Computed values

formula; space group; system; functional; remark; result
Zn2InPN4; Pmn21; -; HSE; -; "computed Eg (direct) 2.87 eV; computed Eg^SOC 2.86 eV"
(100)-oriented Ag2CdSiSe2S2 surface; #5; -; RPBE; -; H adsorption energy (RPBE) 1.47 eV
Zr2Ga3; Fdd2; -; GGA-PBEsol; -; "elastic shear modulus 76 GPa; modulus of elasticity in tension 188 GPa"
UMn6Ge6; #71; -; r²SCAN; the magnetic order is undecided; magnetic moment per atom 0.9 μ_B/atom
Ga2SnO4; #40; chlorine in an interstitial position; r2SCAN, against HSE06's band edges; -; "donor transition level below the conduction band minimum 2.36 eV; acceptor level position above Ev 1.81 eV; ionisation energy of the defect's deepest level with respect to the closer band edge 1.81 eV"
(110)-oriented BaAg2Ge2 surface; #139; -; r²SCAN; -; surface formation energy 0.8 J/m^2
Ag8Mg16Ga7SbTe32; #121; -; HSEsol; -; heat of formation -0.7 eV atom⁻¹
CaGeF6; Fm-3m; -; HSE; -; computed Eg (direct) 8.82 eV